orthorhombic GdScO3 (110)/α-Li2O (111) / r²SCAN+rVV10 / work of separation 0.91 J/m² / shortest distance across 1.77 Å / interface dipole 0.38 eV
Cu (111) on a SiC (10−10) (4H type) substrate / r²SCAN+rVV10 (remark: this method failed its lab check) / work of separation 2.81 J/m² / work of adhesion (at most twice the metal's surface energy) 2.81 J/m² / contact angle 59 degrees [experiment: Cu on SiC: work of adhesion 0.898 J/m² (ceramic, 1408 K, liquid metal with 4.3 at% Si, reaction-bonded SiC, sessile drop contact angle)]
hexagonal CdSe (10-10)/rhombohedral LaCuO2 (01-12) / r²SCAN+rVV10 / work of separation 0.66 J/m² / shortest distance across 2.22 Å / interface dipole 1.19 eV
cubic RuAl (110)/bcc Cs (110) / r²SCAN+rVV10 / work of separation 1.10 J/m² / shortest distance across 2.93 Å / contact potential 2.67 eV